DFT results

Crystal & Symmetry & Method & Result \\
\hline
Bi$_2$NiMnO$_6$ (bismuth nickel manganese oxide) & R3, no. 146 & r²SCAN+U & quadrupole coupling size (Mn) 3.16 MHz; highest NQR line (Mn) 0.947 MHz \\
Ca3Pd8Sb & R3m & DFT-r2SCAN & field gradient Vzz (Sb) 3.05 ×10²¹ V/m²; field gradient's asymmetry (Sb) 0.00; quadrupole coupling size (Sb) 40.1 MHz; highest NQR line (Sb) 12.0 MHz \\
MnC6H2O4N2·2H2O & P-1 & r²SCAN+rVV10 & quadrupole coupling size (N) 4.25 MHz; highest NQR line (N) 3.64 MHz \\
BaGeRuO$_5$ & C2/c, no. 15 & DFT-r2SCAN & magnetic moment 0.00 μB/atom \\